Calculated properties

LAK on r2SCAN+rVV10 geometries predicts that 2H-MoS$_2$ (space group P63/mmc) with Re replacing 3.12% of the Mo atoms (5.8×10²⁰ cm⁻³) (layered bulk crystal, periodic neutral dopants, pristine r2SCAN+rVV10 cell, no SOC) (remark: the same calculation in HSE06 missed its lab check) has a calculated doped-minus-undoped band gap difference using the host-like band edges of -0.004 eV.